Computed values

Task: estimate the r2SCAN result for WMnFeGa (F-43m).
Answer: first-neighbor distance r(Mn–Ga) 2.58 angstrom, first-neighbor distance r(W–Fe) 2.58 angstrom and first-neighbor distance r(W–Mn) 2.58 angstrom

Task: estimate the r2SCAN+rVV10 result for C₈H₂₀I₄N₂Pb (P2₁/c, no. 14).
Answer: hull distance 108 meV/atom, cohesive energy 3.86 eV/atom, ρ 3.04 g cm⁻³ and formation energy with SOC -0.228 eV/atom

Task: estimate the r2SCAN result for N1 Ni2 Ta4 (Fd-3m, no. 227).
Answer: incompressibility 260 GPa

Q: What does r2SCAN give for Al1 Ga7 O12 (P-1, no. 2)?
A: The number of 2p electrons per oxygen atom in filled states is 5.0 and the occupied O 2p band centre relative to the VBM is -2.50 eV.

Task: estimate the r2SCAN result for C2 Ni1 Pr1 (Amm2, no. 38).
Answer: ρλ product along the least favorable axis 33.2 ×10⁻¹⁶ Ω m²

Task: estimate the r2SCAN result for Pt7Ag5 (Pmm2).
Answer: volume-specific absorption cross-section σ_abs/V of a small sphere in H₂O (400–700 nm) 18 μm²/μm³ and volume-specific absorption cross-section σ_abs/V of a small sphere in H₂O (700–1350 nm) 3.2 μm²/μm³

Q: What does r2SCAN shifted to the HSE06 gap give for CsVMoO6 (P3)?
A: The static refractive index n(0) is 2.04, the clamped-ion dielectric permittivity ε(∞) is 4.16, the refractive index n (λ = 589 nm) is 2.11, the long-wavelength Δn is 0.307, the optical anisotropy Δn (589 nm) is 0.358 and the Abbe number is 19.

Task: estimate the r2SCAN with spin–orbit coupling result for Ba3 La1 O12 Re1 W1 Zn1 (R3m, no. 160).
Answer: spin splitting ΔEVB 0.00 meV, spin splitting ΔCB 4 meV and coefficient α of the linear-in-k spin splitting in the conduction band 0.07 eV Å